DFT results

Bi8Se3 (space group R-3m) by r²SCAN+rVV10 → mean Bader basin volume V_Bader of Bi 32.7 Å^3, mean Bader basin volume V_Bader of Se 31.3 Å^3
HfTi2Ni3PdAs4 (space group Pm) by DFT-r2SCAN → mean Bader basin volume V_Bader of Hf 13.2 Å^3, mean Bader basin volume V_Bader of Ti 10.4 Å^3, mean Bader basin volume V_Bader of Ni 12.6 Å^3, mean Bader basin volume V_Bader of Pd 17.4 Å^3, mean Bader basin volume V_Bader of As 20.0 Å^3
ScHf2AlC (space group P4/mmm) by DFT-r2SCAN → mean Bader basin volume V_Bader of Sc 11.1 Å^3, mean Bader basin volume V_Bader of Hf 16.9 Å^3, mean Bader basin volume V_Bader of Al 28.4 Å^3, mean Bader basin volume V_Bader of C 14.9 Å^3
NaYSe2 (space group R-3m) by r²SCAN+rVV10 → mean Bader basin volume V_Bader of Na 9.5 Å^3, mean Bader basin volume V_Bader of Y 15.1 Å^3, mean Bader basin volume V_Bader of Se 38.1 Å^3
Ba2Sm2Fe4O11 (space group Cmmm) by r²SCAN+U → mean Bader basin volume V_Bader of Ba 21.3 Å^3, mean Bader basin volume V_Bader of Sm 14.9 Å^3, mean Bader basin volume V_Bader of Fe 7.9 Å^3, mean Bader basin volume V_Bader of O 12.4 Å^3
NaNbF6 (sodium hexafluoroniobate) (space group R-3) by DFT-r2SCAN → mean Bader basin volume V_Bader of Na 8.2 Å^3, mean Bader basin volume V_Bader of Nb 8.5 Å^3, mean Bader basin volume V_Bader of F 17.5 Å^3
Sr4PdBi8 (space group Pmm2) by r²SCAN+rVV10 → mean Bader basin volume V_Bader of Sr 20.8 Å^3, mean Bader basin volume V_Bader of Pd 23.7 Å^3, mean Bader basin volume V_Bader of Bi 38.5 Å^3
CoPt3 (space group R-3m) by DFT-r2SCAN → mean Bader basin volume V_Bader of Co 10.4 Å^3, mean Bader basin volume V_Bader of Pt 15.8 Å^3
PtIn3Ga3Ge2 (space group P-62m) by DFT-r2SCAN → mean Bader basin volume V_Bader of Pt 23.3 Å^3, mean Bader basin volume V_Bader of In 20.8 Å^3, mean Bader basin volume V_Bader of Ga 16.4 Å^3, mean Bader basin volume V_Bader of Ge 22.4 Å^3
PtIn5 (space group P2_1/m) by DFT-r2SCAN → mean Bader basin volume V_Bader of Pt 24.5 Å^3, mean Bader basin volume V_Bader of In 23.3 Å^3
Y5Te7 (space group C2/m) by r²SCAN+rVV10 → mean Bader basin volume V_Bader of Y 16.8 Å^3, mean Bader basin volume V_Bader of Te 42.6 Å^3
C24H16Cd2N14O6 (space group P-1) by r²SCAN+rVV10 → mean Bader basin volume V_Bader of Cd 14.6 Å^3, mean Bader basin volume V_Bader of C 9.9 Å^3, mean Bader basin volume V_Bader of O 16.4 Å^3, mean Bader basin volume V_Bader of N 13.0 Å^3, mean Bader basin volume V_Bader of H 5.9 Å^3
Sc2NiZn (space group P4/mmm) by DFT-r2SCAN → mean Bader basin volume V_Bader of Sc 11.5 Å^3, mean Bader basin volume V_Bader of Ni 22.7 Å^3, mean Bader basin volume V_Bader of Zn 22.1 Å^3
Sc5Ga2As (space group Amm2) by DFT-r2SCAN → mean Bader basin volume V_Bader of Sc 14.0 Å^3, mean Bader basin volume V_Bader of Ga 31.3 Å^3, mean Bader basin volume V_Bader of As 30.8 Å^3
Ti2WRh9 (space group R3m) by DFT-r2SCAN → mean Bader basin volume V_Bader of Ti 8.9 Å^3, mean Bader basin volume V_Bader of W 13.2 Å^3, mean Bader basin volume V_Bader of Rh 15.2 Å^3
CoTi6N4 (space group Cmcm) by DFT-r2SCAN → mean Bader basin volume V_Bader of Co 19.7 Å^3, mean Bader basin volume V_Bader of Ti 9.0 Å^3, mean Bader basin volume V_Bader of N 11.4 Å^3
Ba2OF2 (space group P42/mcm) by DFT-r2SCAN → mean Bader basin volume V_Bader of Ba 28.2 Å^3, mean Bader basin volume V_Bader of O 17.3 Å^3, mean Bader basin volume V_Bader of F 18.4 Å^3
AuSc4N3 (space group P6_3/mmc) by DFT-r2SCAN → mean Bader basin volume V_Bader of Au 27.4 Å^3, mean Bader basin volume V_Bader of Sc 9.5 Å^3, mean Bader basin volume V_Bader of N 14.4 Å^3
WRu2P (space group P4/mmm) by DFT-r2SCAN → mean Bader basin volume V_Bader of W 14.7 Å^3, mean Bader basin volume V_Bader of Ru 13.9 Å^3, mean Bader basin volume V_Bader of P 11.0 Å^3
La8PTe4S3 (space group R-3m) by r²SCAN+rVV10 → mean Bader basin volume V_Bader of La 23.7 Å^3, mean Bader basin volume V_Bader of P 31.9 Å^3, mean Bader basin volume V_Bader of Te 41.4 Å^3, mean Bader basin volume V_Bader of S 28.8 Å^3
Pt2FeAl (space group Pmmn) by DFT-r2SCAN → mean Bader basin volume V_Bader of Pt 20.9 Å^3, mean Bader basin volume V_Bader of Fe 10.0 Å^3, mean Bader basin volume V_Bader of Al 5.2 Å^3
YGaSnBr6 (space group P4_2nm) by r²SCAN+rVV10 → mean Bader basin volume V_Bader of Y 15.0 Å^3, mean Bader basin volume V_Bader of Ga 23.0 Å^3, mean Bader basin volume V_Bader of Sn 23.6 Å^3, mean Bader basin volume V_Bader of Br 41.0 Å^3
rocksalt barium telluride by r²SCAN+rVV10 → mean Bader basin volume V_Bader of Ba 29.8 Å^3, mean Bader basin volume V_Bader of Te 56.5 Å^3
Sc2HfTaC4 (space group P2/m) by DFT-r2SCAN → mean Bader basin volume V_Bader of Sc 9.1 Å^3, mean Bader basin volume V_Bader of Hf 10.9 Å^3, mean Bader basin volume V_Bader of Ta 11.1 Å^3, mean Bader basin volume V_Bader of C 14.2 Å^3
Mg3Rh3Bi (space group R-3m) by DFT-r2SCAN → mean Bader basin volume V_Bader of Mg 6.1 Å^3, mean Bader basin volume V_Bader of Rh 26.8 Å^3, mean Bader basin volume V_Bader of Bi 25.2 Å^3
NaLiOsBr6 (space group P-31c) by r²SCAN+rVV10 → mean Bader basin volume V_Bader of Na 9.5 Å^3, mean Bader basin volume V_Bader of Li 3.7 Å^3, mean Bader basin volume V_Bader of Os 15.5 Å^3, mean Bader basin volume V_Bader of Br 35.0 Å^3
Pd3Au2In8 (space group Cmmm) by DFT-r2SCAN → mean Bader basin volume V_Bader of Pd 20.3 Å^3, mean Bader basin volume V_Bader of Au 25.4 Å^3, mean Bader basin volume V_Bader of In 20.6 Å^3
Rb2BiWO4(PO4) (space group Ibca) by DFT-r2SCAN → mean Bader basin volume V_Bader of Rb 26.9 Å^3, mean Bader basin volume V_Bader of Bi 16.4 Å^3, mean Bader basin volume V_Bader of W 12.2 Å^3, mean Bader basin volume V_Bader of P 2.8 Å^3, mean Bader basin volume V_Bader of O 17.5 Å^3
La2MnPt9 (space group P4/mmm) by DFT-r2SCAN → mean Bader basin volume V_Bader of La 16.6 Å^3, mean Bader basin volume V_Bader of Mn 9.9 Å^3, mean Bader basin volume V_Bader of Pt 18.6 Å^3
La2CuInSe5 (space group Pnma) by DFT-r2SCAN → mean Bader basin volume V_Bader of La 21.5 Å^3, mean Bader basin volume V_Bader of Cu 13.8 Å^3, mean Bader basin volume V_Bader of In 17.1 Å^3, mean Bader basin volume V_Bader of Se 29.4 Å^3
LaScAu (space group P4/nmm) by DFT-r2SCAN → mean Bader basin volume V_Bader of La 27.6 Å^3, mean Bader basin volume V_Bader of Sc 12.6 Å^3, mean Bader basin volume V_Bader of Au 39.4 Å^3
YScO2(O2) (space group Cm) by DFT-r2SCAN → mean Bader basin volume V_Bader of Y 11.9 Å^3, mean Bader basin volume V_Bader of Sc 8.8 Å^3, mean Bader basin volume V_Bader of O 12.4 Å^3